Simulation summary

HCl on the bare ZrN(100) surface, coverage 0.73 per nm², reacted: split into Cl (on Zr) and H (on Zr), 1 Cl-H bond opened
functional: r²SCAN+rVV10
remark: the program warned about an electronic state
minimum Cl-Zr distance between adsorbate Cl and surface Zr: 2.47 Å
minimum H-Zr distance between adsorbate H and surface Zr: 1.93 Å

AlMe2Cl adsorbed on fluorinated monoclinic ZrO2(001), with 7.5 bridging F per nm², 0.93 intact molecules per nm²
functional: r²SCAN+rVV10
minimum Cl-Zr distance between adsorbate Cl and surface Zr: 2.63 Å
minimum Al-O distance between adsorbate Al and surface O: 1.86 Å
largest Δd(Al-Cl) on adsorption: 0.200 Å
largest Δd(Al-C) on adsorption: 0.015 Å